Simulation summary

* trigonal Hg₂Cd₄STe₅ [P3m1], (0001) plane strained biaxially by +2%, remaining dimensions unchanged: PBEsol strain-induced change in total energy 7.621 meV/atom, half-trace of the in-plane stress tensor (compression negative) 1.788 GPa
* trigonal Mo₂WS₅Te [P3m1], biaxial ε∥ = -0.5%, (0001) plane: rVV10 strain-induced change in total energy 0.675 meV/atom, half-trace of the in-plane stress tensor (compression negative) -1.119 GPa
* triclinic Al₂BeTe₃Se [P1], +3% strain along [100], no Poisson relaxation: LDA strain-induced change in total energy 4.568 meV/atom, stress along the uniaxial loading direction (positive for tension) 1.904 GPa
* delafossite GaAgO₂ [R3̄m], biaxial ε∥ = -3%, (0001) plane: PBEsol strain-induced change in total energy 23.46 meV/atom, half-trace of the in-plane stress tensor (compression negative) -10.51 GPa